{"formula": "AgCdGaTe3", "sg": "Cm", "case": "evaluated at temperature T = 300 K", "xc": "r2SCAN+rVV10", "cutoff frequency for 50% of the phonon heat transport in 100 nm grains [cm-1]": 33, "cutoff frequency for 90% of the phonon heat transport in 100 nm grains [cm-1]": 87}
{"formula": "Zn2Ta2O7", "sg": "C2/m", "case": "hole carriers", "xc": "r2SCAN + SOC", "Seebeck coefficient (1e+18 cm⁻³ doping, 300 K) [μV K⁻¹]": 704, "Seebeck coefficient (1e+19 cm⁻³ doping, 300 K) [μV K⁻¹]": 506, "Seebeck coefficient (1e+20 cm⁻³ doping, 300 K) [μV K⁻¹]": 309, "Seebeck coefficient (1e+21 cm⁻³ doping, 300 K) [μV K⁻¹]": 130}
{"formula": "PbSnTe2", "sg": "R3m", "case": "holes", "xc": "HSE06 + SOC", "Seebeck coefficient (1e+18 cm⁻³ doping, 300 K) [μV K⁻¹]": 226, "Seebeck coefficient (1e+19 cm⁻³ doping, 300 K) [μV K⁻¹]": 165, "Seebeck coefficient (1e+20 cm⁻³ doping, 300 K) [μV K⁻¹]": 91, "Seebeck coefficient (1e+21 cm⁻³ doping, 300 K) [μV K⁻¹]": 23}
{"formula": "half-Heusler ErPtSb", "xc": "r2SCAN + SOC", "remark": "The undoped crystal's own electrons and holes change the coefficient by 10 μV/K or more up to 10¹⁸ per cm³ at 300 K, up to 10¹⁹ at 600 K and up to 10¹⁹ at 900 K, and the second set's often at heavier doping and lower temperature too. Those values hang on the gap, and on giving electrons and holes the same relaxation time. In the DFT code and without spin-orbit coupling, HSE06 gives these bands a gap of 0.67 eV", "undoped electrical conductivity over relaxation time at 300 K [×10¹⁸ per Ω m s]": 0.074, "undoped electrical conductivity over relaxation time at 600 K [×10¹⁸ per Ω m s]": 0.42, "undoped electrical conductivity over relaxation time at 900 K [×10¹⁸ per Ω m s]": 1.3}